DFT results

| Formula | Symmetry | System | Method | Result |
|---|---|---|---|---|
| tetragonal Be4As2Te | No. 119 | temperature: 300 | r2SCAN | lattice thermal conductivity along c at 300 K by the Boltzmann equation in r2SCAN 10.71 W/(m K); rise in the lattice thermal conductivity in r2SCAN at 300 K with one isotope of each element 4.0 % |
| tetragonal CuAl4As3Te2 | No. 119 | temperature: 300 | r2SCAN | lattice thermal conductivity along c at 300 K by the Boltzmann equation in r2SCAN 7.20 W/(m K) |
| ZnGa3ON3 | P3m1 | temperature: 300, grain: 20 | r2SCAN | lattice thermal conductivity along c at 300 K by the Boltzmann equation in r2SCAN 59.92 W/(m K) |
| tetragonal indium aluminum arsenide (InAl4As5) | No. 119 | temperature: 300 | r2SCAN+rVV10 | lattice thermal conductivity along c at 300 K by the Boltzmann equation in r2SCAN 14.22 W/(m K) |